Computed values

crystal; symmetry; method; result
GdCu2; Imma; r²SCAN; "density 8.77 g/cm³; energy above competing phases -15 meV/atom; cohesive energy 4.14 eV/atom; states at Fermi level 0.54 per eV per atom"
Bi2Te; P-3m1; rev-vdW-DF2; "density 8.58 g/cm³; energy above competing phases 9 meV/atom; states at Fermi level 0.05 per eV per atom"
DyAgTe2; P-42_1m; r²SCAN; volume 29.7 Å³/atom
(001) Li3Cd2In3 surface; Immm; r2SCAN+rVV10; surface energy 0.73 J/m2
Sc3MoB7; Cmcm; r²SCAN; magnetic moment 0.00 μB/atom
Mg5(PO4)3F; P6_3/m; DD-RSH-CAM; theoretical band gap 9.86 eV
Ga3AlP4; I-42m; HSE06; "lattice thermal conductivity in its best direction at 300 K by the Boltzmann equation in HSE06 58.77 W/(m K); rise in the lattice thermal conductivity in HSE06 at 300 K with one isotope of each element 2.88 %"
NaMn3(CO3)4; P-1; r2SCAN+U; "shear modulus 43 GPa; Young's modulus 112 GPa"